DFT results

harmonic transition-state theory on RPBE//rev-vdW-DF2 gives the surface dissociation step SiH3I* + * → SiH2I* + H* on Co/Si-terminated CoSi2(110) (remark: it probably has a faster way to split) a log10 of the forward rate constant in s⁻¹ (200 °C) of 12.3, a log10 of the forward rate constant in s⁻¹ (300 °C) of 12.5, a log10 of the forward rate constant in s⁻¹ (400 °C) of 12.6, a log10 of the backward rate constant in s⁻¹ (300 °C, per site at unit coverages) of 10.9 and a log10 of the reaction probability per collision from the gas (300 °C) of -0.1.
harmonic transition-state theory on RPBE//rev-vdW-DF2 predicts that the reaction CH3CH2I* → C2H5* + I* on Rh(111) precovered with 9.9 F per nm² (1.01 nm² cell) has a log10 of the forward rate constant in s⁻¹ (200 °C) of 6.3, a log10 of the forward rate constant in s⁻¹ (300 °C) of 7.5, a log10 of the forward rate constant in s⁻¹ (400 °C) of 8.3 and a log10 of the backward rate constant in s⁻¹ (300 °C, per site at unit coverages) of 10.2.
harmonic transition-state theory on optB88-vdW//rev-vdW-DF2 gives the reaction MoHCp2* → MoH(Cp)* + (Cp)* on Mo(321) (remark: the same calculation in rev-vdW-DF2 missed its lab check on barriers; an adsorbate's ring lies on the surface, and has nearly left its metal) a log10 of the forward rate constant in s⁻¹ (200 °C) of 10.9, a log10 of the forward rate constant in s⁻¹ (300 °C) of 11.2 and a log10 of the forward rate constant in s⁻¹ (400 °C) of 11.5.
harmonic transition-state theory on rev-vdW-DF2 gives N2H4* → NH2NH* + H* on Ru(0001) already carrying 2.0 × 10¹⁴ CH2CHCHCH2/cm² (simulation cell of 1.02 nm² in the surface plane) (remark: this method missed its lab check on clean surfaces' barriers) a log10 of the forward rate constant in s⁻¹ (200 °C) of 7.2, a log10 of the forward rate constant in s⁻¹ (300 °C) of 8.3, a log10 of the forward rate constant in s⁻¹ (400 °C) of 9.1 and a log10 of the backward rate constant in s⁻¹ (300 °C, per site at unit coverages) of 0.9.
harmonic transition-state theory on RPBE//rev-vdW-DF2 predicts that CH3_ad → CH2_ad + H_ad on Ir(211) with a pre-existing CH3 adlayer of density 8.2 nm⁻² (simulation cell of 1.09 nm² in the surface plane) (remark: the barrier may be too high, as the path starts above the reactants' lowest state) has a log10 of the forward rate constant in s⁻¹ (200 °C) of 7.1, a log10 of the forward rate constant in s⁻¹ (300 °C) of 8.2 and a log10 of the forward rate constant in s⁻¹ (400 °C) of 8.9.
harmonic transition-state theory on rev-vdW-DF2 gives the reaction AlH(N(CH3)2)2* → AlH(N(CH3)2)* + N(CH3)2* on Al-terminated NiAl(100) (remark: this method missed its lab check on barriers) a log10 of the forward rate constant in s⁻¹ (200 °C) of 4.8, a log10 of the forward rate constant in s⁻¹ (300 °C) of 6.4, a log10 of the forward rate constant in s⁻¹ (400 °C) of 7.5, a log10 of the backward rate constant in s⁻¹ (300 °C, per site at unit coverages) of 6.5 and a log10 of the reaction probability per collision from the gas (300 °C) of 0.0.